compound	case	theory	remark	quadrupole coupling C_Q of ¹⁷O [MHz]	field-gradient asymmetry η
amorphous InGaZnO4 of low density (5.24 g/cm³)	O atom (bonded to 2 In, 1 Ga and 1 Zn; 2.82 Å from the defect) at interstitial H (charge +1; as a hydroxyl; nearest metals Ga at 2.5 Å, Zn at 2.7 Å, In at 2.9 Å, Ga at 3.0 Å and In at 3.0 Å)	DFT (r2SCAN)	such values missed their lab check; a learned potential made the glass	2.47	0.54